Al(CH₃CH(CH₂)CH₃)3(ad) + NiCl₂(ad) → Al(CH₃CH(CH₂)CH₃)3Cl(ad) + NiCl(ad) on NiAl(110) (Al/Ni-terminated) | rev-vdW-DF2 (remark: DFT didn't follow the whole path) | Ni-Cl distance in the transition state (breaking bond) 3.11 Å | Al-Cl distance in the transition state (forming bond) 3.32 Å | magnitude of the transition state's imaginary frequency (rigid slab) 9 cm-1 | net Bader charge on the adsorbate in the transition state -1.78 e | zero-point correction to the forward barrier 0.00 eV
reaction NiCl2* + SiCl3* → NiCl* + SiCl4* on Ni-terminated δ-Ni2Si(100) (axes b < a < c) | rev-vdW-DF2 (remark: further bonds break past the saddle) | Ni-Cl distance in the transition state (breaking bond) 3.55 Å | Cl-Si distance in the transition state (forming bond) 2.69 Å | magnitude of the transition state's imaginary frequency (rigid slab) 171 cm-1 | net Bader charge on the adsorbate in the transition state -1.16 e | zero-point correction to the forward barrier -0.03 eV
NiCl₂* + SiH₃* -> NiCl* + SiH₃Cl* on Ni/Si-terminated NiSi (111) | rev-vdW-DF2 (remark: further bonds break past the saddle) | Ni-Cl distance in the transition state (breaking bond) 2.27 Å | Cl-Si distance in the transition state (forming bond) 2.77 Å | magnitude of the transition state's imaginary frequency (rigid slab) 85 cm-1 | net Bader charge on the adsorbate in the transition state -1.16 e | zero-point correction to the forward barrier -0.05 eV
reaction NiCl₂* + H* → NiCl* + HCl* on Si-terminated NiSi₂(111) | rev-vdW-DF2 | Ni-Cl distance in the transition state (breaking bond) 3.63 Å | Cl-H distance in the transition state (forming bond) 1.58 Å | magnitude of the transition state's imaginary frequency (rigid slab) 899 cm-1 | net Bader charge on the adsorbate in the transition state -0.90 e | zero-point correction to the forward barrier -0.11 eV